Simulation summary

formula & space group & theory & remark & excess enthalpy over a mechanical mixture of Pmm2 In$_{5}$As$_{3}$S$_{3}$ and Pmm2 In$_{5}$As$_{3}$O$_{3}$ [meV atom⁻¹] \\
\hline
orthorhombic In$_{5}$As$_{3}$SO$_{2}$ & Pmm2, orthorhombic & hybrid DFT (HSE06) & doubtful: it includes the strain energy of another functional's geometry & 32.60 \\